* calcium copper chromium oxide (Ca₁₅Cu₁₆CrO₃₂) [C2/m]: r2SCAN+U volume 11.7 A^3/atom
* scandium tungsten boride (ScWB₄) [Immm]: r²SCAN magnetic moment per atom 0.00 μB per atom
* CdGeI4 [C2/m]: G0W0@r2SCAN (with r2SCAN's spin-orbit coupling added) calculated direct QP gap (G₀W₀+SOC) 3.17 eV, lowest direct bandgap relative to the fundamental bandgap (one-shot GW with spin-orbit interaction) 0.25 eV
* Sm₂C₂Te [C2/m]: HSE enthalpy of formation -0.87 eV per atom